a single Nb adatom on θ-TaN(0001), with a full layer of NH in the places of the next N
functional: transition-state theory on r2SCAN+rVV10
remark: this method missed its lab check on barriers; the adatom is metastable, as it's lower once it enters or rearranges the surface; it has partly or wholly broken a bond of the surface; the program warned about an electronic state; the slab's magnetism may be an artefact; an idealized termination; the prefactor is assumed, and may be tenfold off
Γ_hop per path in the easiest direction at 25 °C: 8.3e-23 s⁻¹
Γ_hop per path in the easiest direction at 100 °C: 1.1e-15 s⁻¹
Γ_hop per path in the easiest direction at 250 °C: 1.5e-07 s⁻¹
Γ_hop per path in the easiest direction at 400 °C: 0.0050 s⁻¹

one Mn atom adsorbed on the Ti(0001) slab with an applied equibiaxial tensile strain of 3%
functional: transition-state theory on r2SCAN+rVV10 with PBEsol's prefactor
remark: not checked against measurements; the search for paths was incomplete; functionals disagree on its spin; only a scale, as the barrier is under 3 kT
Γ_hop per path in the easiest direction at 25 °C: 6.6e+11 s⁻¹
Γ_hop per path in the easiest direction at 100 °C: 8.5e+11 s⁻¹
Γ_hop per path in the easiest direction at 250 °C: 1.1e+12 s⁻¹
Γ_hop per path in the easiest direction at 400 °C: 1.3e+12 s⁻¹

single Na atom adsorbed on the H-passivated Ge(100)-2×1 surface with one H per dimer atom
functional: transition-state theory on rev-vdW-DF2 with r2SCAN+rVV10's prefactor
remark: the same calculation in r2SCAN+rVV10 missed its lab check on barriers; it lies within the top layers, so is no ordinary adatom; only a scale, as the barrier is under 3 kT
Γ_hop per path in the easiest direction at 25 °C: 2.7e+11 s⁻¹
Γ_hop per path in the easiest direction at 100 °C: 4.1e+11 s⁻¹
Γ_hop per path in the easiest direction at 250 °C: 6.8e+11 s⁻¹
Γ_hop per path in the easiest direction at 400 °C: 9e+11 s⁻¹

isolated Pt atom on the clean (10-10) surface of wurtzite-phase ZnO
functional: transition-state theory on HSE06//r2SCAN+rVV10 with r2SCAN+rVV10's prefactor
remark: the same calculation in r2SCAN+rVV10 missed its lab check on barriers; the adatom is metastable, as it's lower once it enters or rearranges the surface
Γ_hop per path in the easiest direction at 25 °C: 0.072 s⁻¹
Γ_hop per path in the easiest direction at 100 °C: 31 s⁻¹
Γ_hop per path in the easiest direction at 250 °C: 31000 s⁻¹
Γ_hop per path in the easiest direction at 400 °C: 1.4e+06 s⁻¹

lone Co adatom on two epitaxial Ag monolayers strained to the in-plane lattice of the underlying Mo(110)
functional: transition-state theory on RPBE with r2SCAN+rVV10's prefactor
remark: not checked against measurements; a lower site may have been missed; probably depends on the cell's size; the added element's arrangement is assumed
Γ_hop per path in the easiest direction at 25 °C: 2e+09 s⁻¹
Γ_hop per path in the easiest direction at 100 °C: 8.8e+09 s⁻¹
Γ_hop per path in the easiest direction at 250 °C: 4.8e+10 s⁻¹
Γ_hop per path in the easiest direction at 400 °C: 1.2e+11 s⁻¹

single O atom adsorbed on Nb(110)
functional: transition-state theory on PBEsol with r2SCAN+rVV10's prefactor
remark: the same calculation in r2SCAN+rVV10 missed its lab check on barriers
Γ_hop per path in the easiest direction at 25 °C: 1000 s⁻¹
Γ_hop per path in the easiest direction at 100 °C: 98000 s⁻¹
Γ_hop per path in the easiest direction at 250 °C: 1.8e+07 s⁻¹
Γ_hop per path in the easiest direction at 400 °C: 3.1e+08 s⁻¹

single Nb atom adsorbed on W(110)
functional: transition-state theory on r2SCAN+rVV10
remark: this method missed its lab check on barriers
Γ_hop per path in the easiest direction at 25 °C: 37 s⁻¹
Γ_hop per path in the easiest direction at 100 °C: 5100 s⁻¹
Γ_hop per path in the easiest direction at 250 °C: 1.4e+06 s⁻¹
Γ_hop per path in the easiest direction at 400 °C: 3.2e+07 s⁻¹

Sn/TiN(111) (single adatom, 1 ML NH adsorbed at next-layer N sites)
functional: transition-state theory on r2SCAN+rVV10
remark: this method missed its lab check on barriers; an idealized termination
Γ_hop per path in the easiest direction at 25 °C: 530 s⁻¹
Γ_hop per path in the easiest direction at 100 °C: 51000 s⁻¹
Γ_hop per path in the easiest direction at 250 °C: 9.3e+06 s⁻¹
Γ_hop per path in the easiest direction at 400 °C: 1.7e+08 s⁻¹

single Sb atom adsorbed on monolayer 1T-SnS2
functional: transition-state theory on r2SCAN+rVV10
remark: this method missed its lab check on barriers; may depend on the cell and k-mesh
Γ_hop per path in the easiest direction at 25 °C: 3.7e+09 s⁻¹
Γ_hop per path in the easiest direction at 100 °C: 1.8e+10 s⁻¹
Γ_hop per path in the easiest direction at 250 °C: 1.1e+11 s⁻¹
Γ_hop per path in the easiest direction at 400 °C: 2.9e+11 s⁻¹

one In atom adsorbed on Si(111) with each topmost Si atom capped by a single Cl
functional: transition-state theory on HSE06//r2SCAN+rVV10 with r2SCAN+rVV10's prefactor
remark: the same calculation in r2SCAN+rVV10 missed its lab check on barriers; the program warned about an electronic state; may depend on the cell and k-mesh
Γ_hop per path in the easiest direction at 25 °C: 1.5e+10 s⁻¹
Γ_hop per path in the easiest direction at 100 °C: 3.7e+10 s⁻¹

single Sn atom adsorbed on Ru(0001)
functional: transition-state theory on r2SCAN+rVV10
remark: this method missed its lab check on barriers; the program warned about an electronic state
Γ_hop per path in the easiest direction at 25 °C: 1.9e+10 s⁻¹
Γ_hop per path in the easiest direction at 100 °C: 4.5e+10 s⁻¹

single Y atom adsorbed on Rh(100)
functional: transition-state theory on r2SCAN+rVV10
remark: this method missed its lab check on barriers; the program warned about an electronic state
Γ_hop per path in the easiest direction at 25 °C: 6000 s⁻¹
Γ_hop per path in the easiest direction at 100 °C: 310000 s⁻¹
Γ_hop per path in the easiest direction at 250 °C: 2.7e+07 s⁻¹
Γ_hop per path in the easiest direction at 400 °C: 3.3e+08 s⁻¹

a single P adatom on Ir(100)
functional: transition-state theory on RPBE with r2SCAN+rVV10's prefactor
remark: the same calculation in r2SCAN+rVV10 missed its lab check on barriers
Γ_hop per path in the easiest direction at 25 °C: 2.2e-07 s⁻¹
Γ_hop per path in the easiest direction at 100 °C: 0.0017 s⁻¹
Γ_hop per path in the easiest direction at 250 °C: 46 s⁻¹
Γ_hop per path in the easiest direction at 400 °C: 13000 s⁻¹

single Cu adatom on the Al(111) surface whose outermost layer is one-quarter Zn
functional: transition-state theory on PBEsol with r2SCAN+rVV10's prefactor
remark: not checked against measurements; the added element's arrangement is assumed
Γ_hop per path in the easiest direction at 25 °C: 2.5e+09 s⁻¹
Γ_hop per path in the easiest direction at 100 °C: 1e+10 s⁻¹
Γ_hop per path in the easiest direction at 250 °C: 5.3e+10 s⁻¹
Γ_hop per path in the easiest direction at 400 °C: 1.3e+11 s⁻¹

single Ta atom adsorbed on Mg(0001)
functional: transition-state theory on r2SCAN+rVV10
remark: this method missed its lab check on barriers; only a scale, as the barrier is under 3 kT
Γ_hop per path in the easiest direction at 25 °C: 1.5e+11 s⁻¹
Γ_hop per path in the easiest direction at 100 °C: 2.3e+11 s⁻¹
Γ_hop per path in the easiest direction at 250 °C: 3.8e+11 s⁻¹
Γ_hop per path in the easiest direction at 400 °C: 5e+11 s⁻¹

single Co atom adsorbed on the Cu(111) surface at 1/4 ML Cl coverage
functional: transition-state theory on r2SCAN+rVV10
remark: not checked against measurements; the search for paths was incomplete; the added element's arrangement is assumed; the prefactor is assumed, and may be tenfold off
Γ_hop per path in the easiest direction at 25 °C: 5.9e+09 s⁻¹
Γ_hop per path in the easiest direction at 100 °C: 3e+10 s⁻¹
Γ_hop per path in the easiest direction at 250 °C: 2.1e+11 s⁻¹
Γ_hop per path in the easiest direction at 400 °C: 6.4e+11 s⁻¹

a single W adatom on Ta(110) with Zr in a quarter of its top layer
functional: transition-state theory on RPBE with r2SCAN+rVV10's prefactor
remark: not checked against measurements; the added element's arrangement is assumed
Γ_hop per path in the easiest direction at 25 °C: 1.7e-14 s⁻¹
Γ_hop per path in the easiest direction at 100 °C: 3.2e-09 s⁻¹
Γ_hop per path in the easiest direction at 250 °C: 0.0033 s⁻¹
Γ_hop per path in the easiest direction at 400 °C: 7.2 s⁻¹

a single V adatom on Zn(0001)
functional: transition-state theory on RPBE with r2SCAN+rVV10's prefactor
remark: the same calculation in r2SCAN+rVV10 missed its lab check on barriers
Γ_hop per path in the easiest direction at 25 °C: 1.9e+06 s⁻¹
Γ_hop per path in the easiest direction at 100 °C: 3.6e+07 s⁻¹
Γ_hop per path in the easiest direction at 250 °C: 1e+09 s⁻¹
Γ_hop per path in the easiest direction at 400 °C: 6.8e+09 s⁻¹

a single Sb adatom on bare TaC(100)
functional: transition-state theory on RPBE with r2SCAN+rVV10's prefactor
remark: the same calculation in r2SCAN+rVV10 missed its lab check on barriers
Γ_hop per path in the easiest direction at 25 °C: 0.0083 s⁻¹
Γ_hop per path in the easiest direction at 100 °C: 5.7 s⁻¹
Γ_hop per path in the easiest direction at 250 °C: 9600 s⁻¹
Γ_hop per path in the easiest direction at 400 °C: 590000 s⁻¹

isolated Ni adatom on Ag(111) under 3% biaxial compressive strain
functional: transition-state theory on RPBE with r2SCAN+rVV10's prefactor
remark: not checked against measurements; only a scale, as the barrier is under 3 kT
Γ_hop per path in the easiest direction at 25 °C: 5.2e+11 s⁻¹
Γ_hop per path in the easiest direction at 100 °C: 6.8e+11 s⁻¹
Γ_hop per path in the easiest direction at 250 °C: 9.3e+11 s⁻¹
Γ_hop per path in the easiest direction at 400 °C: 1.1e+12 s⁻¹

single gold adatom on a bare InAs(110) surface
functional: transition-state theory on r2SCAN+rVV10
remark: this method missed its lab check on barriers; the adatom is metastable, as it's lower once it enters or rearranges the surface; the program warned about an electronic state
Γ_hop per path in the easiest direction at 25 °C: 8.7e+09 s⁻¹
Γ_hop per path in the easiest direction at 100 °C: 2.3e+10 s⁻¹

a single Fe adatom on monolayer 1T-HfS2
functional: transition-state theory on PBEsol with r2SCAN+rVV10's prefactor
remark: the same calculation in r2SCAN+rVV10 missed its lab check on barriers
Γ_hop per path in the easiest direction at 25 °C: 6.2e-12 s⁻¹
Γ_hop per path in the easiest direction at 100 °C: 4.1e-07 s⁻¹
Γ_hop per path in the easiest direction at 250 °C: 0.13 s⁻¹
Γ_hop per path in the easiest direction at 400 °C: 140 s⁻¹

one Mn atom adsorbed on the Pt(111) slab with an applied equibiaxial tensile strain of 3%
functional: transition-state theory on RPBE with PBEsol's prefactor
remark: not checked against measurements
Γ_hop per path in the easiest direction at 25 °C: 1.3e+10 s⁻¹
Γ_hop per path in the easiest direction at 100 °C: 3.8e+10 s⁻¹
Γ_hop per path in the easiest direction at 250 °C: 1.3e+11 s⁻¹

single Co adatom on fcc Co(111)
functional: transition-state theory on RPBE
remark: the same calculation in r2SCAN+rVV10 missed its lab check on barriers
Γ_hop per path in the easiest direction at 25 °C: 1.8e+10 s⁻¹
Γ_hop per path in the easiest direction at 100 °C: 4.9e+10 s⁻¹

single bismuth adatom on a bare AlN(10-10) surface
functional: transition-state theory on r2SCAN+rVV10
remark: this method missed its lab check on barriers; assumes that the spin changes freely along the path
Γ_hop per path in the easiest direction at 25 °C: 470 s⁻¹
Γ_hop per path in the easiest direction at 100 °C: 38000 s⁻¹
Γ_hop per path in the easiest direction at 250 °C: 5.9e+06 s⁻¹
Γ_hop per path in the easiest direction at 400 °C: 9.5e+07 s⁻¹

single Nb adatom on clean NiSi(010) (Pnma setting with b as the shortest axis)
functional: transition-state theory on rev-vdW-DF2 with r2SCAN+rVV10's prefactor
remark: the same calculation in r2SCAN+rVV10 missed its lab check on barriers; the adatom is only metastable, as it can enter the surface; the thin slab distorts; the surface is metastable, as it has a lower form
Γ_hop per path in the easiest direction at 25 °C: 1.5e-21 s⁻¹
Γ_hop per path in the easiest direction at 100 °C: 8.5e-15 s⁻¹
Γ_hop per path in the easiest direction at 250 °C: 4.4e-07 s⁻¹
Γ_hop per path in the easiest direction at 400 °C: 0.0083 s⁻¹

single fluorine adatom on a bare InP(110) surface
functional: transition-state theory on HSE06//r2SCAN+rVV10 with r2SCAN+rVV10's prefactor
remark: the same calculation in r2SCAN+rVV10 missed its lab check on barriers; the prefactor is assumed, and may be tenfold off
Γ_hop per path in the easiest direction at 25 °C: 780 s⁻¹
Γ_hop per path in the easiest direction at 100 °C: 66000 s⁻¹
Γ_hop per path in the easiest direction at 250 °C: 1e+07 s⁻¹
Γ_hop per path in the easiest direction at 400 °C: 1.7e+08 s⁻¹

one Ru adatom on monolayer WS2 stretched biaxially by 1.5%
functional: transition-state theory on rev-vdW-DF2 with r2SCAN+rVV10's prefactor
remark: the same calculation in r2SCAN+rVV10 missed its lab check on barriers
Γ_hop per path in the easiest direction at 25 °C: 5.8e-06 s⁻¹
Γ_hop per path in the easiest direction at 100 °C: 0.032 s⁻¹
Γ_hop per path in the easiest direction at 250 °C: 610 s⁻¹
Γ_hop per path in the easiest direction at 400 °C: 140000 s⁻¹

a single Si adatom on bare ZrN(100)
functional: transition-state theory on rev-vdW-DF2 with r2SCAN+rVV10's prefactor
remark: the same calculation in r2SCAN+rVV10 missed its lab check on barriers; the program warned about an electronic state
Γ_hop per path in the easiest direction at 25 °C: 2.5e-18 s⁻¹
Γ_hop per path in the easiest direction at 100 °C: 3.3e-12 s⁻¹
Γ_hop per path in the easiest direction at 250 °C: 3.2e-05 s⁻¹
Γ_hop per path in the easiest direction at 400 °C: 0.24 s⁻¹

single Mn atom adsorbed on clean WC(0001) with W as the outermost layer
functional: transition-state theory on RPBE with r2SCAN+rVV10's prefactor
remark: the same calculation in r2SCAN+rVV10 missed its lab check on barriers; functionals disagree on its spin
Γ_hop per path in the easiest direction at 25 °C: 1.8e+10 s⁻¹
Γ_hop per path in the easiest direction at 100 °C: 4.3e+10 s⁻¹

isolated F adatom on single-layer MoTe2
functional: transition-state theory on PBEsol with r2SCAN+rVV10's prefactor
remark: the same calculation in r2SCAN+rVV10 missed its lab check on barriers
Γ_hop per path in the easiest direction at 25 °C: 3.1e+10 s⁻¹
Γ_hop per path in the easiest direction at 100 °C: 9.4e+10 s⁻¹
Γ_hop per path in the easiest direction at 250 °C: 3.3e+11 s⁻¹

single Ge atom adsorbed on monolayer 1T-PtSe2
functional: transition-state theory on rev-vdW-DF2 with r2SCAN+rVV10's prefactor
remark: the same calculation in r2SCAN+rVV10 missed its lab check on barriers
Γ_hop per path in the easiest direction at 25 °C: 23 s⁻¹
Γ_hop per path in the easiest direction at 100 °C: 4400 s⁻¹
Γ_hop per path in the easiest direction at 250 °C: 1.8e+06 s⁻¹
Γ_hop per path in the easiest direction at 400 °C: 5e+07 s⁻¹